First-principles data

formula & symmetry & case & functional & remark & result \\
\hline
In3Na & Pm-3m & - & GGA-PBEsol & - & isotropic shear modulus μ (Hill approximation) 14.51 GPa; E_VRH 38.39 GPa; elastic modulus C11 52.51 GPa; elastic modulus C12 27.86 GPa; elastic modulus C44 16.19 GPa; Poisson's ratio from the Hill-averaged bulk and shear moduli 0.323 \\
CaTi2ZrO6 & Fm-3m & - & SevenNet-l3i5 (machine-learned potential) & - & isotropic shear modulus μ (Hill approximation) 68.63 GPa; E_VRH 182.7 GPa; elastic modulus C11 348.3 GPa; elastic modulus C12 95.63 GPa; elastic modulus C44 44.48 GPa \\
Hf2ZrNbN4 & Pmm2 & - & MACE-MPA-0 (machine-learned potential) & - & isotropic shear modulus μ (Hill approximation) 109.8 GPa; E_VRH 289.9 GPa; Poisson's ratio from the Hill-averaged bulk and shear moduli 0.320; longitudinal wave velocity of the polycrystalline aggregate 6.258 km/s; transverse acoustic velocity v_T in polycrystalline form 3.218 km/s; Debye temperature Θ_D from the average sound velocity 472.8 K \\
Al4Hf8CN3 & P-3m1 & - & PET-OMat-S (machine-learned potential) & - & isotropic shear modulus μ (Hill approximation) 94.44 GPa; E_VRH 233.2 GPa; elastic modulus C11 269.0 GPa; elastic modulus C12 71.10 GPa; elastic modulus C13 97.81 GPa; elastic modulus C33 245.1 GPa \\
Ni6PtFe & Pmm2 & - & MACE-MPA-0 (machine-learned potential) & - & isotropic shear modulus μ (Hill approximation) 81.40 GPa; E_VRH 215.8 GPa; Poisson's ratio from the Hill-averaged bulk and shear moduli 0.326; longitudinal wave velocity of the polycrystalline aggregate 5.426 km/s; transverse acoustic velocity v_T in polycrystalline form 2.760 km/s; Debye temperature Θ_D from the average sound velocity 405.4 K \\
Pb3S2Se & Cmcm & - & PET-OMAD-S (machine-learned potential) & - & isotropic shear modulus μ (Hill approximation) 24.01 GPa; E_VRH 62.38 GPa; highest Gamma-point phonon wavenumber of the calculated cell 183.5 cm^-1; Poisson's ratio from the Hill-averaged bulk and shear moduli 0.299; longitudinal wave velocity of the polycrystalline aggregate 3.248 km/s; transverse acoustic velocity v_T in polycrystalline form 1.738 km/s \\
wolframite-type GaTaO4 & P2/c & - & MACE-MPA-0 (machine-learned potential) & - & isotropic shear modulus μ (Hill approximation) 81.20 GPa; E_VRH 212.6 GPa; Poisson's ratio from the Hill-averaged bulk and shear moduli 0.309; longitudinal wave velocity of the polycrystalline aggregate 6.088 km/s; transverse acoustic velocity v_T in polycrystalline form 3.201 km/s; Debye temperature Θ_D from the average sound velocity 479.3 K \\
KLaCr2O6 & P4/mmm & - & MACE-MPA-0 (machine-learned potential) & - & isotropic shear modulus μ (Hill approximation) 69.92 GPa; E_VRH 179.5 GPa; elastic modulus C11 214.6 GPa; elastic modulus C12 93.09 GPa; elastic modulus C13 101.0 GPa; elastic modulus C33 226.6 GPa \\
TiZrCa2O6 & P4/mmm & in the unit cell of Pb2ZrTiO6 & r2SCAN+rVV10 & - & isotropic shear modulus μ (Hill approximation) 92.12 GPa; E_VRH 229.5 GPa; elastic modulus C11 271.4 GPa; elastic modulus C12 110.8 GPa; elastic modulus C13 73.52 GPa \\
LaOCl & P4/nmm & - & PET-OMat-S (machine-learned potential) & - & isotropic shear modulus μ (Hill approximation) 31.68 GPa; E_VRH 82.20 GPa; elastic modulus C11 128.1 GPa; elastic modulus C12 46.79 GPa; elastic modulus C13 48.73 GPa; elastic modulus C33 79.61 GPa \\
Pb3SnTe4 & Pm-3m & - & GGA-PBEsol & doubtful & isotropic shear modulus μ (Hill approximation) 28.40 GPa; E_VRH 70.68 GPa; elastic modulus C11 130.7 GPa; elastic modulus C12 3.83 GPa; elastic modulus C44 15.44 GPa; Poisson's ratio from the Hill-averaged bulk and shear moduli 0.245 \\
Cd4HgSe5 & Cm & - & MACE-MPA-0+D3(BJ) (machine-learned potential) & - & isotropic shear modulus μ (Hill approximation) 10.91 GPa; E_VRH 30.22 GPa \\